When an ordered substitutional alloy with B occupying 1/4 of the Al sites in AlN in P6<sub>3</sub>mc (WZ structure, P3m1 Al<sub>3</sub>BN<sub>4</sub> cell, charge state q = 0, B substituted on whole (0001) planes, tension ∥ [0001], other σ<sub>ij</sub> = 0) is calculated with r2SCAN, the transverse strain along [2-1-10] at 15% tensile strain is -1.4 %, the transverse strain along [2-1-10] at 17.5% tensile strain is -1.3 % and the transverse strain along [2-1-10] at 20% tensile strain is -1.2 %.
When GaN in P6<sub>3</sub>mc (B4 structure, tensile axis ∥ [2-1-10], uniaxial stress state) is calculated with r2SCAN, the transverse strain along [0001] at 1% tensile strain is -0.2 %, the transverse strain along [0001] at 2.5% tensile strain is -0.4 %, the transverse strain along [0001] at 5% tensile strain is -0.9 %, the transverse strain along [0001] at 7.5% tensile strain is -1.3 %, the transverse strain along [0001] at 10% tensile strain is -1.7 % and the transverse strain along [0001] at 12.5% tensile strain is -2.2 %.
We ran r2SCAN on an ordered substitutional alloy with Se occupying 1/16 of the Si sites in Si in Fd-3m (neutral Si<sub>15</sub>Se supercell, space group F-43m, uniaxial tension along [111], all other stress components relaxed) (remark: the structure may change to another form before the highest stress) and found that its lateral strain normal to both the tensile axis and [1-10] at 15% elongation is -2.5 %, its lateral strain normal to both the tensile axis and [1-10] at 17.5% elongation is -2.6 %, its lateral strain normal to both the tensile axis and [1-10] at 18.8% elongation is -2.6 % and its lateral strain normal to both the tensile axis and [1-10] at 20% elongation is -2.6 %.